DFT results

Q: What does HSE06 give for a platinum-for-zinc substitution in chalcopyrite As2SnZn (1/8 substitution)?
A: The calculated E_LUMO − E_HOMO is 0.000 eV.

Task: estimate the r2SCAN result for the Sc-Ti-Cu-Al compound ScTiCu4Al2 in P4/mmm, No. 123.
Answer: lattice constant a 4.301 Å and lattice parameter c 6.034 Å

Task: estimate the r2SCAN result for the (110) surface of V3Ir in Fm-3m (10.5 Å film).
Answer: surface energy γ 3.0 J/m²

Task: estimate the r2SCAN result for Ba3Po4Sr in Pm-3m, No. 221.
Answer: conduction-band effective mass 0.36 m₀

Q: What does r²SCAN+SOC give for the (110) surface of Ti3WRu2 in P4/mmm (8.7 Å film)?
A: The vacuum work function is 4.6 eV.

Q: What does PBEsol give for the (100) face of barium strontium cadmium arsenide BaSrCdAs2 in Cmc21, No. 36 (t_film = 9.0 Å)?
A: The surface energy γ is 0.9 J/m².

Task: estimate the r2SCAN result for the (001) surface of Mg2Pd3Zn4 in C2/m (15.0 Å film).
Answer: mean density of states in a window of roughly ±0.2 eV centred on EF 0.310 states/eV per atom

Task: estimate the SOGGA result for Sr3AuSn3 in P-1.
Answer: mean density of states in a window of roughly ±0.4 eV centred on EF 0.344 states/eV per atom

Q: What does TASK give for the (001) surface of BaAuBiSe3 in P21/m (9.1 Å film)?
A: The ionization energy is 5.2 eV.

Q: What does r²SCAN+rVV10 give for GeSb2Se4 in R3m, No. 160?
A: The lattice constant a is 3.987 Å, the lattice parameter c is 39.58 Å, the calculated density is 5.778 g/cm3, the average nearest-neighbor distance ⟨dNN⟩ is 2.768 Å and the average interlayer spacing is 13.19 Å.

Q: What does r²SCAN+rVV10 give for a tellurium-for-indium substitution in In2O7Si2 in Fd-3m, No. 227 (1/8 substitution)?
A: The calculated widest gap in the density of states around EF is 2.826 eV and the calculated E_LUMO − E_HOMO is 0.000 eV.

Q: What does PBEsol give for the (100) face of hafnium niobium vanadium carbide HfNb2VC4 in I4/mmm, No. 139 (t_film = 6.6 Å)?
A: The mean density of states in a window of roughly ±0.2 eV centred on EF is 0.398 states/eV per atom.

Q: What does rVV10 give for a sheet of SnTeS4 in Pmn21 (3 layers)?
A: The calculated smallest direct gap is 1.072 eV.

Q: What does r²SCANh give for a bismuth-for-vanadium substitution in titanium vanadium oxide TiVO4 in Pmc21, No. 26 (1/4 substitution)?
A: The calculated widest gap in the density of states around EF is 2.237 eV, the calculated E_LUMO − E_HOMO is 2.237 eV, the cell spin magnetic moment is 2 Bohr magnetons and the highest spin magnetic moment among all atomic sites is 0.785 Bohr magnetons.

Task: estimate the HSE06 result for the neutral oxygen vacancy (site 1 of 3) in O5PRh in C2/c, No. 15 (relative to the pure elements, supercell of 28 atoms) (remark: doubtful: it includes the strain energy of another functional's geometry).
Answer: formation enthalpy -0.3 eV

Q: What does HSE06 give for the Y-Ag-Ga compound Y3Ag2Ga in C2/m, No. 12?
A: The cell volume per atom is 24 A^3/atom.

Q: What does r2SCAN give for InAl2PSb2 in Imm2?
A: The conduction-band effective mass is 0.21 m₀.

Q: What does PBEsol give for a hafnium-for-aluminum substitution in nickel aluminum oxide NiAl2O4 in I41/amd, No. 141 (1/8 substitution)?
A: The lattice parameter c is 8.115 Å, the average bond length at the dopant site (6 nearest neighbors) is 2.083 Å and the ΔV/V (per-atom volumes) is 3.603 %.

Q: What does MACE-MPA-0 (machine-learned potential) give for Ca2SnTe3 in Immm?
A: The bulk modulus is 37 GPa.

Task: estimate the LDA result for a (110)-oriented BNbO4 surface in F-43m, No. 216 (t_film = 13.4 Å) (remark: doubtful: it includes the strain energy of another functional's geometry).
Answer: surface energy γ 1.8 J/m²

Q: What does r2SCAN give for the (100) surface of WRuNi2 in I4/mmm (3.6 Å film)?
A: The surface energy γ is 2.7 J/m².

Task: estimate the PBEsol result for a gold-for-palladium substitution in Pd-Ag-Zn compound PdAgZn2 in P4/mmm, No. 123 (1/8 substitution).
Answer: lattice constant a 2.886 Å, lattice parameter c 7.004 Å, average bond length at the dopant site (12 nearest neighbors) 2.738 Å and ΔV/V (per-atom volumes) 0.941 %

Task: estimate the PBEsol result for the (10-10) face of strontium calcium telluride SrCa2Te3 in P-3m1, No. 164 (t_film = 11.8 Å).
Answer: electron affinity 2.9 eV

Q: What does PBEsol+DMFT give for the neutral zirconium vacancy in Zr-Co-Pt compound ZrCoPt2 in P4/mmm, No. 123 (periodic cell with 32 atoms)?
A: The largest persistent d-electron local moment in the paramagnet is 1.233 Bohr magnetons and the maximum instantaneous local moment of a d shell is 1.726 Bohr magnetons.